Simulation summary

| Formula | Space group | Method | Result |
|---|---|---|---|
| Ca2SBr2 | R-3m | r2SCAN meta-GGA | calculated band gap 4.00 eV |
| La3V4O12 | P42/mmc | r2SCAN meta-GGA | K_0 193 GPa |